PBEsol on r²SCAN+rVV10 geometries gives a substrate-free ZrO$_{2}$ film with a thickness of 6 cation layers, cut parallel to the (010) plane of the polar Pca21 crystal (polar axis along c, 4 H$_{2}$O adsorbed on each surface per 27 Å² cell) (remark: not checked against measurements; some molecules are loosely bound and turn easily; sensitive to the arrangement of H) a magnitude of the difference between its faces' vacuum levels of 1.39 eV.